Computed values

Q: What does LDA give for a bilayer of GaSe-type Ga2SSe (Se-Ga-Ga-S from the bottom) on PtSe2 midway between AbC AccA and AbC BaaB stacking (stacking order: bottom → top, anions: uppercase, in-plane lattices: strained to match) (remark: not checked against measurements)?
A: The energy relative to AbC AccA stacking is 17.77 meV per unit cell, the interlayer separation measured between the facing planes of atoms is 3.098 Å and the potential step (top vacuum minus bottom vacuum) is -40.0 mV.